formula; system; method; remark; quadrupole coupling C_Q of ⁷¹Ga [MHz]
low-density a-InGaZnO4 (ρ = 4.75 g/cm³); "Ga atom (bonded to 5 O; 2.97 Å from the defect) at interstitial H (charge -1; as H on metal; nearest metals In at 1.8 Å, Ga at 3.0 Å, Ga at 3.0 Å, In at 3.0 Å and Zn at 3.1 Å)"; HSE06 on r²SCAN geometries; "such values missed their lab check; a learned potential made the glass; usually not the lowest form at this charge"; -19.6